{"compound": "Ca2RhIrZn", "space_group": "Imm2", "method": "r2SCAN", "net spin moment [μB/atom]": 0.11}
{"compound": "Y₅PtTe₄", "space_group": "I4/mmm", "method": "r2SCAN+rVV10", "real part of the dielectric function at 633 nm": 2.5, "imaginary part of the dielectric function at 633 nm": 4.0}
{"compound": "hexagonal BiPO₄", "space_group": "P3₁21", "measured": "BiPO4 (phase not stated): band gap 3.85 eV", "method": "HSE06", "computed E_gap [eV]": 5.78}
{"compound": "K₃PaBr₆", "space_group": "P2₁/c", "method": "r2SCAN+rVV10 shifted to the HSE06 gap", "refractive index at 589 nm normal to the bc plane": 1.45, "refractive index at 589 nm for light polarized along b": 1.65, "n (E ∥ c, λ = 589 nm)": 1.64}
{"compound": "RhS₂Br₁₂", "space_group": "R3̄m", "method": "r2SCAN+rVV10", "Im ε_inter at ħω = 0.5 eV": 5.3, "Im ε_inter at ħω = 0.75 eV": 2.6, "Im ε_inter at ħω = 1 eV": 2.0, "Im ε_inter at ħω = 1.25 eV": 0.40, "Im ε_inter at ħω = 1.5 eV": 0.65, "Im ε_inter at ħω = 2 eV": 1.7}
{"compound": "YCuOS", "space_group": "P4/nmm", "method": "r2SCAN", "V/N [Å³/atom]": 15.1}
{"compound": "Mn₂Cu₄InSn", "space_group": "R3̄m", "method": "r2SCAN", "dNN(Mn–Cu) [angstrom]": 2.66, "dNN(Cu–In) [angstrom]": 2.67, "dNN(Cu–Sn) [angstrom]": 2.68}
{"compound": "K₂LiV₅O₁₄·5H₂O", "space_group": "P1̄", "method": "r2SCAN shifted to the HSE06 gap", "threshold energy for direct absorption of 1 per micrometer [eV]": 3.74, "computed energy difference ΔE (absorption onset minus band gap) [eV]": 0.00, "threshold energy for direct absorption of 10 per micrometer [eV]": 3.83, "589 nm absorption coefficient due to k-conserving transitions [per μm]": 0.00, "photovoltaic efficiency limit of a 0.5 μm film from direct optical transitions [%]": 0.4}
{"compound": "BaMnGe", "space_group": "P4/nmm", "method": "r2SCAN", "4p-projected electron count per Ge site in the occupied bands": 4.1, "centre of gravity of the occupied Ge 4p states with respect to the Fermi energy [eV]": -1.96}
{"compound": "Mg₁₁Co₂", "space_group": "I4̄3m", "method": "r2SCAN", "mean atoms-in-molecules (AIM) basin volume for Mg [Å³]": 10.7, "mean atoms-in-molecules (AIM) basin volume for Co [Å³]": 67.4}
{"compound": "AgGaSnTe₄", "space_group": "I4̄", "method": "r2SCAN+rVV10", "electron band mass [mₑ]": 0.42}
{"compound": "NiV₂S₄", "space_group": "Fd3̄m", "method": "r2SCAN with spin–orbit coupling", "spin-only magnetisation [T]": 0.20}
{"compound": "Tc₂H", "space_group": "P3̄m1", "method": "r2SCAN", "average Bader charge of Tc [e]": 0.17, "average Bader charge of H [e]": -0.35}
{"compound": "Ra2Cu3O4Br2", "space_group": "I4/mmm", "method": "r2SCAN+U", "saturation magnetization [T]": 0.048}
{"compound": "ErPd₂Ge", "space_group": "Pnma", "method": "r2SCAN", "V/N [Å³/atom]": 17.8}
{"compound": "FrIBr2", "space_group": "R-3m", "method": "r2SCAN+rVV10 shifted to the HSE06 gap", "long-wavelength refractive index": 2.06, "ε_inf": 4.25, "RI at 589 nm": 2.18, "Δn (long-wavelength limit)": 0.820, "optical anisotropy Δn (589 nm)": 1.023, "threshold energy for direct absorption of 1 per micrometer [eV]": 3.17}